optB88-vdW run on La1 Rh1 Si2 in P2₁/m, monoclinic, (1 0 0) surface, 8.8 Å slab finished: work function = 3.0 eV
BEEF-vdW run on Pt5 Rh6 Ta1 in Cmmm, orthorhombic, point defect Ag_Pt (site 2 of 3), substitution level 1/15 finished: density of states within about 0.4 eV of the Fermi level = 1.168 states/eV per atom
TM run on AlB2-type YB₂ in P6/mmm, hexagonal, point defect K_Y, substitution level 1/8 finished: density of states within about 0.4 eV of the Fermi level = 0.355 states/eV per atom
DFT (r2SCAN) run on F6 H1 Hg1 Li2 in C2/m, monoclinic, point defect Vac_Li×, vs. pure elements, 30 atoms/cell (remark: doubtful) finished: formation energy = 6.5 eV
BEEF-vdW run on Hf2 S8 Sn1 Zr1 in C2/m, monoclinic, two-dimensional crystal, number of layers: 3 finished: ionization energy = 6.9 eV
MACE-MPA-0 (machine-learned potential) run on Ag1 Pd10 Zn1 in C2/m, monoclinic finished: shear modulus (Hill average) = 43.91 GPa, Young's modulus (Hill average) = 119.2 GPa, highest zone-centre vibration of the computed cell = 201.3 cm⁻¹, energy of mixing from Pd5Zn and Pd5Ag in the C2/m structure = -2.861 meV/atom, Poisson's ratio (Hill average) = 0.357, longitudinal speed of sound in a polycrystal = 4.240 km/s
DFT (r2SCAN) run on Sn1 V1 in I4/mmm, tetragonal, (1 1 0) surface, 9.0 Å slab finished: work function = 4.5 eV
HSE12 run on Ag1 Cl1 in P4₂/mnm, tetragonal, (1 0 0) surface, 10.6 Å slab finished: ionization energy = 7.3 eV; vs lab value: Ag1 Cl1 (Fm-3m): ionisation energy = 6 eV (photoemission threshold)
hybrid DFT (HSE06) run on TaRhCoZn in F-43m, (110) surface, 6.4 Å film (remark: doubtful) finished: work function = 4.6 eV
r2SCAN+SOC run on Al5 In1 N3 P3 in P3m1, trigonal, point defect Ge_P (next to 3 Al and 1 In), substitution level 1/12 finished: density of states within about 0.4 eV of the Fermi level = 0.080 states/eV per atom
SevenNet-l3i5 (machine-learned potential) run on Ir2 La2 Ni1 Ru1 in C2/m, monoclinic finished: formation energy = -0.5 eV/atom
DFT (r2SCAN) run on Mo1 Ti1 V2 in F4̄3m, cubic, (1 1 0) surface, 8.6 Å slab finished: surface energy = 2.4 J/m2
DFT (PBEsol) run on KTlInF7 in Amm2 finished: highest zone-centre vibration of the computed cell = 517.9 cm⁻¹
vdW-DF3-opt1 run on Mo6 Nb5 Ta1 in Immm, orthorhombic, (0 0 1) surface, 13.5 Å slab finished: density of states within about 0.2 eV of the Fermi level = 0.879 states/eV per atom
hybrid DFT (HSE06) run on Ge1 La2 Pd2 in P4/mbm, tetragonal (remark: doubtful: it includes the strain energy of another functional's geometry) finished: formation energy = -0.9 eV/atom
optB86b-vdW run on Ag1 Ba1 Mg2 Zn1 in I4mm, tetragonal finished: density of states within about 0.2 eV of the Fermi level = 0.700 states/eV per atom
r2SCAN+D3(BJ) run on Ca2 Ge1 P2 in Cmc2₁, orthorhombic, (1 0 0) surface, 5.7 Å slab finished: surface energy = 1.0 J/m2
MACE-MPA-0 (machine-learned potential) run on Cu3 In1 O2 in Pccm, orthorhombic, point defect Cu_In×, vs. pure elements, 24 atoms/cell finished: formation energy = 0.9 eV
DFT (PBEsol) run on Fe1 In1 Ir2 O7 in Imma, orthorhombic (remark: not the ground state) finished: mean distance from Fe to its 8 nearest neighbours = 2.253 Å
DFT (r2SCAN) run on Cu1 Ge1 Sr1 in P2₁3, cubic, (0 0 1) surface, 6.5 Å slab finished: density of states within about 0.2 eV of the Fermi level = 0.383 states/eV per atom
MS1 run on Ga1 In5 P5 Sb1 in Pmm2, orthorhombic, point defect Vac_In× (site 5 of 5), vs. pure elements, 24 atoms/cell (remark: doubtful: it includes the strain energy of another functional's geometry) finished: formation energy = 4.2 eV
DFT (PBEsol) run on Al7 Cu1 Pt4 in R3m, rhombohedral, point defect Oᵢ×, vs. pure elements, 48 atoms/cell finished: formation energy = -1.6 eV
N12 run on Ga1 In3 Pt2 in Pn3̄m, cubic finished: volume = 21 Å³/atom
PET-OMat-S (machine-learned potential) run on SrZnB2O5 in C2, neutral Zn interstitial, 27-atom cell, from the pure elements finished: formation energy = 2.3 eV